Compound  Space group  System  Functional  Remark  Result
NH4⁺-assisted cleavage by F⁻ of the Si–O bond in a Si(OSiH3)3-OH cluster representing SiO2 in water  -  associative reaction path, 1 M etchant as a preformed complex, 3 added explicit waters  PBE0-D3(BJ)/SMD//B3LYP-D4  this method missed its lab check  Gibbs energy barrier at 25 °C (largest rise from the reactants or any minimum reached first) 72.3 kJ/mol; log10 of the Eyring rate per bond in s⁻¹ (25 °C, 1 mol/L of preassociated etchant) 0.1
cubic Ru9Zn7Sb8  Fm-3m  r2SCAN-relaxed structure  HSE06  -  product ρλ of resistivity and mean free path (constant mean free path) 43.0 ×10⁻¹⁶ Ω m²
diamond cubic Si  Fd-3m  Al on Si's site next to interstitial Fe, charge +1, spin 2, about Cs symmetry, nucleus: Si with 4 Si at 2.34 to 2.36 Å, 4.81 Å from the atom with the most spin, mean of 2 alike  r²SCAN on HSE06 geometries  the isotropic part lacks core polarization  isotropic ²⁹Si hyperfine coupling a -3.89 MHz; axial ²⁹Si hyperfine coupling b (A∥ = a + 2b) -1.46 MHz
gaseous ZnFI  -  name: fluoroiodozinc  ωB97M-V without VV10//ωB97X-D3(BJ)  not checked against measurements  mean static electronic polarizability 8.39 Å³
gas-phase dissociative ionization e⁻ + PCl2(OEt) → PCl2 + OEt⁺ (rearranged) + 2 e⁻  -  -  ωB97M-V//ωB97X-D3(BJ)  not checked against measurements  thermochemical threshold energy at 0 K 10.02 eV
SiBr2Cl2* on Si-terminated C54-TiSi2(111)  -  -  rev-vdW-DF2  this method missed its lab check on binding energies  harmonic free energy of adsorption at 10 Pa (200 °C) 0.86 eV; harmonic free energy of adsorption at 10 Pa (300 °C) 1.12 eV; harmonic free energy of adsorption at 10 Pa (400 °C) 1.37 eV
amorphous gallium-zinc oxide (1:2 Ga:Zn)  -  Ga atom (bonded to 5 O; 3.80 Å from the defect) at an O vacancy holding two H (charge +2; as one H on metal and a hydroxyl; the missing O was bonded to 2 Ga and 1 Zn; nearest metals Ga at 1.8 Å, Ga at 1.9 Å, Zn at 2.3 Å, Zn at 2.7 Å and Zn at 3.6 Å)  HSE06 on r²SCAN geometries  such values missed their lab check; a learned potential made the glass  quadrupole coupling C_Q of ⁷¹Ga 36.9 MHz
cubic diamond (C)  -  Si_C center, 1e20 neutral defects per cm³ at 300 K, in the relaxation time approximation  r²SCAN + T-matrix and Boltzmann transport  this method missed its lab check  phonon frequency (below which 50% of the heat is carried) 7.0 THz; phonon mean free path (below which 50% of the heat is carried) 1300 nm